compound & space group & case & functional & root-mean-square displacement of the atoms from their lattice sites [Å] & largest principal strain against the perfect crystal at equal volume (in any cell, uncertain by up to 2 points) [%] \\
\hline
Mo3Si & Pm-3n & antisite disorder, long-range order parameter 0.75, where 1 is ordered and 0 random & DFT (PBEsol) & 0.06 & 0.2 \\
Al-Hf compound Al3Hf & I4/mmm & random substitution of hafnium by aluminum, D0₂₂-type, defect concentration 25% on the hafnium sublattice, 6.2 per 100 sites overall & DFT (PBEsol) & 0.07 & 2.8 \\